First-principles data

According to hybrid DFT (HSE06), the V_N[0] defect (site 2 of 4) in Ge3N4 (trigermanium tetranitride) (P31c) (28-site supercell) (remark: doubtful) has a net magnetic moment of the simulation cell (spin only) of 0.250 μ_B and a maximum atom-resolved spin moment of 0.013 μ_B.
At the DFT (r2SCAN) level, Ga substituting for Si (site 5 of 5) in HfSi5N8 (Pm) (1 in 15) (remark: doubtful: the moment doesn't fit the electron count, so bands are partly filled on this k-mesh) shows a net magnetic moment of the simulation cell (spin only) of 0.758 μ_B and a maximum atom-resolved spin moment of 0.192 μ_B.